Task: estimate the r²SCAN result for the point defect N(O) in Pb2Ag5O6 in P-31m, trigonal (16.7% N) (remark: doubtful).
Answer: density of electronic states g(E) within roughly 0.4 eV on either side of the Fermi level 0.101 states/eV per atom

Task: estimate the r²SCAN result for the point defect Al(Ge) (site 3 of 3) in ordered Ge1.5Si1.5N4 in Cc, monoclinic (1 in 6) (remark: doubtful: it includes the strain energy of another functional's geometry).
Answer: substitutional energy -1.2 eV

Q: What does PBE give for CuCoSi4(11-20) in R-3m, rhombohedral (5.8 Å film)?
A: The workfunction is 5.0 eV.

Q: What does vdW-DF2 give for Pb substituting for Ga (next to 3 As and 1 P) in CuPt-ordered Ga2PAs in R3m (1 in 14) (remark: doubtful)?
A: The total magnetic moment per cell is 0.000 Bohr magnetons and the maximum spin magnetic moment on a single atom is 0.000 Bohr magnetons.

Task: estimate the rev-vdW-DF2 result for WNbS2Te2 in P-6m2, hexagonal (remark: doubtful).
Answer: density of electronic states g(E) within roughly 0.4 eV on either side of the Fermi level 0.526 states/eV per atom

Task: estimate the PBEsol result for Ni(0 0 1) (10.4 Å film).
Answer: mean NN distance 2.419 Å, separation of the film's two opposite outermost atomic planes 8.554 Å and smallest interatomic separation 2.404 Å

Task: estimate the PBEsol result for CuCrOS in Pm.
Answer: maximum spin magnetic moment on a single atom 2.709 Bohr magnetons

Task: estimate the PBEsol result for Cd2RbCsBr6 in Fm-3m, cubic.
Answer: highest Γ-point phonon frequency of the simulation cell 182.2 cm⁻¹, G_VRH 13.18 GPa, E_Hill 34.46 GPa, isotropic Poisson ratio (VRH) 0.307, longitudinal wave speed cL in a polycrystal 3.176 km/s and transverse acoustic velocity vT in polycrystalline form 1.675 km/s

Q: What does PBE+D3(BJ) give for a 2D sheet of VHfS4 in P2/m, monoclinic (1 layer)?
A: The mean NN distance is 2.424 Å, the thickness d from the bottommost to the topmost atom is 2.985 Å, the a-axis lattice constant is 3.423 Å and the cell length b is 5.943 Å.

Task: estimate the WC result for the point defect V(Si)^× (next to 3 Mo, 5 Si, 1 Ta and 1 W) in MoWTaSi6 in Fmm2, orthorhombic (27-atom cell) (remark: doubtful: the average over energy may be far from the value at the Fermi level itself, and can even change the other way).
Answer: density of electronic states g(E) within roughly 0.4 eV on either side of the Fermi level 0.350 states/eV per atom

Q: What does PBE give for cubic NiAs2?
A: The density of electronic states g(E) within roughly 0.4 eV on either side of the Fermi level is 0.319 states/eV per atom.

Q: What does revPBE+D3 give for the point defect I(S) in Ga4TeSSe2 in P3m1, trigonal (1 in 4) (remark: doubtful)?
A: The total magnetic moment per cell is 0.106 Bohr magnetons and the maximum spin magnetic moment on a single atom is 0.016 Bohr magnetons.

Task: estimate the PBEsol+D3(BJ) result for the point defect P(C) (site 6 of 6) in GeSi5C6 in P3m1, trigonal (1 in 24) (remark: doubtful).
Answer: total magnetic moment per cell 0.189 Bohr magnetons and maximum spin magnetic moment on a single atom 0.009 Bohr magnetons

Q: What does PBEsol give for IrLaP(1 1 0) in I41md, tetragonal (7.3 Å film)?
A: The surface formation energy is 1.3 J m-2.

Task: estimate the PBEsol result for the (110) surface of TiMoSi4 in F222 (4.0 Å film).
Answer: density of electronic states g(E) within roughly 0.2 eV on either side of the Fermi level 0.586 states/eV per atom

Q: What does PET-OMat-S (machine-learned potential) give for a neutral Al vacancy in wurtzite AlAs in P63mc (36-atom cell, As-rich)?
A: The defect formation enthalpy ΔHf is 3.1 eV.